Formula	Symmetry	Theory	Mean atomic volume [Å³/atom]
Sb1 Se2	C2/m	r2SCAN+D3(BJ)	28.2
Au3 Pt1	R-3m	PET-OMat-S (machine-learned potential)	17.2